First-principles data

Y2CuSi3 in P-6m2; DFT-r2SCAN; shear modulus of elasticity: 51 GPa; E: 131 GPa
Ba2Si3O6(TeO3)2 in P213; DFT-r2SCAN; density: 4.99 g/cc; formation energy ΔE_cp relative to the most competing phases: 116 meV/atom; E_coh: 5.41 eV/atom
Ba8ZrTi7O24 in I4mm; r2SCANh (remark: without LO-TO splitting); maximum zone-center phonon frequency (no LO-TO splitting): 817 cm-1
Ca2H2O in P-3m1; a calculation of effective masses (r2SCAN on HSE06's structure, without spin-orbit coupling); energy separation to the next band at the valence band maximum: 2.13 eV